Calculated properties

C, sheet, +4.8% uniaxial strain in its plane, at right angles to a shortest lattice vector, other dimensions held by SCC-DFTB+LJ (tight binding) → energy relative to the unstrained structure 74.93 meV/atom, uniaxial stress (tension positive) 17.97 N/m
SnPb3Se4 (Cmmm), -1.5% biaxial strain in the (001) plane by GFN1-xTB (tight binding) → energy relative to the unstrained structure 6.373 meV/atom, average in-plane stress (tensile positive) -2.801 GPa
CuPt-ordered In2PAs, +2% biaxial strain in the (0001) plane by optB86b-vdW → energy relative to the unstrained structure 7.510 meV/atom, average in-plane stress (tensile positive) 2.171 GPa
Ba2TiSnO6 (P4/mmm), +1% biaxial strain in the (100) plane by rigid-ion Morse (force field) → energy relative to the unstrained structure 2.692 meV/atom, average in-plane stress (tensile positive) 3.161 GPa
PdAu7 (Cmmm), -1% uniaxial strain along [100] by WC (remark: doubtful) → energy relative to the unstrained structure 0.230 meV/atom
SnSi2Ge3 (P3m1), -1.5% uniaxial strain along [1-100], other dimensions held by MACE-MPA-0 (machine-learned potential) → energy relative to the unstrained structure 2.000 meV/atom, σ (uniaxial, tension positive) -1.776 GPa
In2GaAlSb4 (Pmm2), -1.5% uniaxial strain along [010] by PBEsol → energy relative to the unstrained structure 1.570 meV/atom, σ (uniaxial, tension positive) -1.026 GPa
Hf2ZrNiSi4 (Pm), +1% uniaxial strain along [010] by MACE-MPA-0 (machine-learned potential) → energy relative to the unstrained structure 0.744 meV/atom, σ (uniaxial, tension positive) 1.462 GPa